When a substitutional Co impurity at the Ta site in Ta₂AlC (space group P6₃/mmc) is calculated with DFT (r2SCAN) (remark: not checked against measurements), the Co impurity formation energy, referenced to bulk Co and bulk Ta is 2.27 eV.
When P42/nmc-phase Hf₀.₅Zr₀.₅O₂ whose cation sites are 9.38% Co and whose O sites are 4.69% vacant, the vacancies compensating the dopant (fully relaxed Zr₁₅Hf₁₄Co₃O₆₁ supercell, one special quasi-random structure) is calculated with HSE06 on r2SCAN+rVV10 geometries (remark: not checked against measurements), the offset of the highest occupied level from that of the polar Pca2_1 phase, aligned at the anions is -0.09 eV and the conduction band minimum relative to that of the polar Pca21 phase (aligned at the anions) is 0.61 eV.